Compound; System; Method; Remark; Energy per unit length of a shear soliton (FK model) [eV/nm]; Formation energy of a tensile domain wall within the FK model [eV/nm]; Tensile domain wall width (Frenkel-Kontorova model) [nm]
an antiparallel bilayer of CdI2-type PbCl2 sliding from AbC AcB to AbC BaC stacking; sites lettered from the bottom, anions in capitals; DFT (LDA); not checked against measurements; 0.462; 0.754; 2.88